First-principles data

Q: What does PET-OMAD-S (machine-learned potential) give for a substitutional P impurity at the Se site (P<sub>Se</sub>) in a sheet of Ge<sub>2</sub>S<sub>3</sub>Se (1 out of 6)?
A: The substitution energy is 1.48 eV.

Task: estimate the optB88-vdW result for Nb substituting for W (next to 5 S and 1 Se) in W3S5Se (Cm) (1 in 9).
Answer: substitution energy -0.83 eV

Task: estimate the PBE+D3(BJ) result for a substitutional Fe impurity at the Mo site (Fe<sub>Mo</sub>) (site 1 of 2) in Mo<sub>3</sub>TaS<sub>8</sub> (P-6m2, no. 187) (1 out of 9).
Answer: substitution energy 2.82 eV

Task: estimate the revPBE result for a substitutional Ga impurity at the Cd site (Ga<sub>Cd</sub>) in ZnCdSeTe (R3m, no. 160) (1 out of 7) (remark: doubtful: it includes the strain energy of another functional's geometry).
Answer: substitution energy 0.88 eV

Q: What does DFT-LDA give for P substituting for S (site 2 of 4) in BeZn3S4 (P3m1) (1 in 16) (remark: doubtful: it includes the strain energy of another functional's geometry)?
A: The substitution energy is 2.84 eV.

Q: What does DFT (PBEsol) give for a substitutional Sb impurity at the Te site (Sb<sub>Te</sub>) in a sheet of InTe (1 out of 18) (remark: doubtful: it includes the strain energy of another functional's geometry)?
A: The substitution energy is 1.47 eV.

Q: What does r2SCAN meta-GGA give for Nb substituting for Zr (next to 12 Al, 1 Ca and 3 Zr) in SrCaZr2Al8 (R3m) (1 in 8)?
A: The substitution energy is 1.00 eV.

Task: estimate the PET-MAD-S 1.6 (machine-learned potential) result for a substitutional W impurity at the Ti site (W<sub>Ti</sub>) in TiZrN<sub>2</sub> (R-3m, no. 166) (1 out of 7).
Answer: substitution energy 4.04 eV

Q: What does DFT (PBEsol) give for In substituting for Al (next to 6 Al, 2 Cu and 4 W) in W2CuAl5 (P4/mmm) (1 in 20)?
A: The substitution energy is 1.29 eV.

Q: What does MS2 give for a substitutional Se impurity at the S site (Se<sub>S</sub>) (site 1 of 3) in Sn<sub>2</sub>Pb<sub>3</sub>S<sub>5</sub> (C2/m, no. 12) (1 out of 15) (remark: doubtful: it includes the strain energy of another functional's geometry)?
A: The substitution energy is -0.16 eV.

Q: What does PET-OMAD-S (machine-learned potential) give for a substitutional Ga impurity at the Hg site (Ga<sub>Hg</sub>) in potarite (HgPd) (P4/mmm, no. 123) (1 out of 16)?
A: The substitution energy is -0.57 eV.

Task: estimate the DFT (PBEsol) result for Ca substituting for Sc in YScGaN3 (P3m1) (1 in 4).
Answer: substitution energy 3.22 eV

Task: estimate the r2SCAN+D3(BJ) result for P substituting for Se (site 1 of 2) in Ga4TeSe2S (P3m1) (1 in 8).
Answer: substitution energy 1.49 eV

Q: What does r2SCAN meta-GGA give for a substitutional Ga impurity at the Zn site (Ga<sub>Zn</sub>) (next to 4 S) in Zn<sub>5</sub>S<sub>4</sub>Se (I-4, no. 82) (1 out of 15) (remark: doubtful: it includes the strain energy of another functional's geometry)?
A: The substitution energy is 1.87 eV.

Q: What does DFT (PBEsol) give for a substitutional Si impurity at the Sb site (Si<sub>Sb</sub>) (next to 4 Al) in Al<sub>2</sub>GaSb<sub>3</sub> (I-4m2, no. 119) (1 out of 15)?
A: The substitution energy is 1.01 eV.

Task: estimate the r2SCAN meta-GGA result for Zr substituting for Hf (site 1 of 2) in Hf2Si3C5 (P3m1) (1 in 8) (remark: doubtful).
Answer: substitution energy 0.31 eV

Q: What does DFT (PBE) give for a substitutional Al impurity at the Si site (Al<sub>Si</sub>) in stishovite (SiO<sub>2</sub>) (1 out of 8) (remark: doubtful: it includes the strain energy of another functional's geometry)?
A: The substitution energy is 0.84 eV.

Task: estimate the PET-MAD-S 1.6 (machine-learned potential) result for a substitutional Al impurity at the Sn site (Al<sub>Sn</sub>) in A15 SnNb<sub>3</sub> (1 out of 8).
Answer: substitution energy -0.07 eV

Task: estimate the PET-OMat-S (machine-learned potential) result for a substitutional Sr impurity at the Ca site (Sr<sub>Ca</sub>) in Pt<sub>5</sub>Ca (P6/mmm, no. 191) (1 out of 6).
Answer: substitution energy -0.08 eV

Task: estimate the DFT-LDA result for a substitutional Si impurity at the Al site (Si<sub>Al</sub>) in Al<sub>2</sub>CuRu (P4/mmm, no. 123) (1 out of 16) (remark: doubtful: it includes the strain energy of another functional's geometry).
Answer: substitution energy 0.48 eV

Q: What does r2SCAN meta-GGA give for a substitutional B impurity at the N site (B<sub>N</sub>) in V<sub>3</sub>GeN (Cmcm, no. 63) (1 out of 6)?
A: The substitution energy is 1.85 eV.

Task: estimate the MACE-MPA-0 (machine-learned potential) result for B substituting for Si (site 7 of 8) in SiGe (P21) (1 in 16).
Answer: substitution energy 0.98 eV

Q: What does r2SCAN meta-GGA give for a substitutional N impurity at the O site (N<sub>O</sub>) (site 3 of 4) in Ir<sub>3</sub>CaSrO<sub>8</sub> (R3m, no. 160) (1 out of 16) (remark: doubtful: it includes the strain energy of another functional's geometry)?
A: The substitution energy is 3.06 eV.

Task: estimate the DFT (PBE) result for a substitutional P impurity at the Se site (P<sub>Se</sub>) (site 3 of 4) in MoW<sub>3</sub>Se<sub>8</sub> (Pmm2, no. 25) (1 out of 16) (remark: doubtful: it includes the strain energy of another functional's geometry).
Answer: substitution energy 1.11 eV

Task: estimate the DFT (PBEsol) result for Si substituting for Sn in Ag2PbSnSe4 (I-4) (1 in 4).
Answer: substitution energy -0.22 eV

Q: What does r2SCAN meta-GGA give for P substituting for C (next to 4 Si) in GeSi2C2Sn (P3m1) (1 in 8)?
A: The substitution energy is -1.05 eV.

Task: estimate the PET-OMat-S (machine-learned potential) result for a substitutional W impurity at the Mo site (W<sub>Mo</sub>) (site 1 of 2) in delta-MoN (P6<sub>3</sub>mc, no. 186) (1 out of 16).
Answer: substitution energy 0.30 eV

Task: estimate the DFT (PBEsol) result for a substitutional Cl impurity at the S site (Cl<sub>S</sub>) (site 5 of 7) in Mo<sub>2</sub>W<sub>2</sub>S<sub>7</sub>Te (P3m1, no. 156) (1 out of 21) (remark: doubtful: it includes the strain energy of another functional's geometry).
Answer: substitution energy 1.54 eV

Task: estimate the PET-OMAD-S (machine-learned potential) result for a substitutional S impurity at the P site (S<sub>P</sub>) (site 2 of 3) in Sn<sub>2</sub>PbZn<sub>3</sub>P<sub>6</sub> (P-4m2, no. 115) (1 out of 12).
Answer: substitution energy -0.34 eV

Task: estimate the DFT (PBEsol) result for O substituting for N (next to 3 Ta and 3 W) in TiTaWN3 (P3m1) (1 in 12).
Answer: substitution energy 0.09 eV

Q: What does r2SCAN meta-GGA give for Mn substituting for Ti (site 3 of 3) in Ti3VAl2C2 (P3m1) (1 in 12)?
A: The substitution energy is 1.45 eV.

Q: What does RPBE give for Ge substituting for Sb in Al3As2Sb (P3m1) (1 in 4) (remark: doubtful: it includes the strain energy of another functional's geometry)?
A: The substitution energy is 0.70 eV.